Simulation summary

Sr2Cu4AlGe3 in P-4m2 / DFT-r2SCAN / Cu 3d PDOS per atom integrated over occupied states: 9.7 / mean energy of the filled copper 3d states measured from the Fermi level: -3.33 eV / Al 3p PDOS per atom integrated over occupied states: 2.4 / mean energy of the filled aluminum 3p states measured from the Fermi level: -2.95 eV / Ge 4s PDOS per atom integrated over occupied states: 1.6 / mean energy of the filled germanium 4s states measured from the Fermi level: -8.55 eV
ZrTiRh4Zn2 in P4/mmm / DFT-r2SCAN / Zn 3d PDOS per atom integrated over occupied states: 10 / mean energy of the filled zinc 3d states measured from the Fermi level: -7.29 eV
Sc2ZrNi4Ge2Si2 in Immm / DFT-r2SCAN / Ge 4s PDOS per atom integrated over occupied states: 1.4 / mean energy of the filled germanium 4s states measured from the Fermi level: -9.54 eV / Ge 4p PDOS per atom integrated over occupied states: 3.3 / mean energy of the filled germanium 4p states measured from the Fermi level: -3.68 eV / Si 3p PDOS per atom integrated over occupied states: 3.2 / mean energy of the filled silicon 3p states measured from the Fermi level: -3.17 eV
ScFeC in C2/m / DFT-r2SCAN / Sc 3d PDOS per atom integrated over occupied states: 1.9 / mean energy of the filled scandium 3d states measured from the Fermi level: -2.60 eV / Fe 3d PDOS per atom integrated over occupied states: 6.7 / mean energy of the filled iron 3d states measured from the Fermi level: -2.72 eV / C 2p PDOS per atom integrated over occupied states: 3.4 / mean energy of the filled carbon 2p states measured from the Fermi level: -4.26 eV
La2Ru2Ge in C2/c / DFT-r2SCAN / La 5d PDOS per atom integrated over occupied states: 2.1 / mean energy of the filled lanthanum 5d states measured from the Fermi level: -2.32 eV / La 4f PDOS per atom integrated over occupied states: 0.2 / mean energy of the filled lanthanum 4f states measured from the Fermi level: -1.64 eV / Ru 4d PDOS per atom integrated over occupied states: 7.4 / mean energy of the filled ruthenium 4d states measured from the Fermi level: -2.04 eV
YMgNi in P-62m / DFT-r2SCAN / Y 4d PDOS per atom integrated over occupied states: 2.4 / mean energy of the filled yttrium 4d states measured from the Fermi level: -1.87 eV / Ni 3d PDOS per atom integrated over occupied states: 9.0 / mean energy of the filled nickel 3d states measured from the Fermi level: -1.72 eV
Rb2LiSb in Cmcm / r2SCAN+rVV10 / Rb 4p PDOS per atom integrated over occupied states: 6.0 / VBM-referenced center of mass of the occupied Rb 4p partial DOS: -11.87 eV / Sb 5s PDOS per atom integrated over occupied states: 1.7 / VBM-referenced center of mass of the occupied Sb 5s partial DOS: -7.32 eV / Sb 5p PDOS per atom integrated over occupied states: 4.8 / VBM-referenced center of mass of the occupied Sb 5p partial DOS: -0.41 eV
Cu2AuSiSe4 in I-42m / DFT-r2SCAN / Cu 3d PDOS per atom integrated over occupied states: 9.7 / mean energy of the filled copper 3d states measured from the Fermi level: -2.07 eV / Au 5d PDOS per atom integrated over occupied states: 9.7 / mean energy of the filled gold 5d states measured from the Fermi level: -3.53 eV / Si 3p PDOS per atom integrated over occupied states: 2.3 / Se 4p PDOS per atom integrated over occupied states: 4.6
Ba6Sn2OS in Fm-3m / r2SCAN+rVV10 / O 2p PDOS per atom integrated over occupied states: 5.3 / mean energy of the filled oxygen 2p states measured from the Fermi level: -4.35 eV / S 3p PDOS per atom integrated over occupied states: 5.3 / mean energy of the filled sulfur 3p states measured from the Fermi level: -4.02 eV
CaAu2Zn6 in P4/mmm / DFT-r2SCAN / Au 5d PDOS per atom integrated over occupied states: 9.8 / mean energy of the filled gold 5d states measured from the Fermi level: -4.93 eV / Zn 3d PDOS per atom integrated over occupied states: 10 / mean energy of the filled zinc 3d states measured from the Fermi level: -7.75 eV
YPt2Ge in Pnma / DFT-r2SCAN / Ge 4p PDOS per atom integrated over occupied states: 3.0 / mean energy of the filled germanium 4p states measured from the Fermi level: -4.35 eV
BiTeCl in P63mc / r2SCAN+rVV10 / Bi 6s PDOS per atom integrated over occupied states: 2.0 / VBM-referenced center of mass of the occupied Bi 6s partial DOS: -10.17 eV / Bi 6p PDOS per atom integrated over occupied states: 2.4 / Te 5s PDOS per atom integrated over occupied states: 1.9 / VBM-referenced center of mass of the occupied Te 5s partial DOS: -10.21 eV / Te 5p PDOS per atom integrated over occupied states: 4.2